| formula | space group | method | electron effective mass [electron masses] |
|---|---|---|---|
| BiMnBr5 | C2/c | r2SCAN+U+rVV10 | 0.35 |
| C7H6ClNO | P2_1/c | r2SCAN+rVV10 | 11.00 |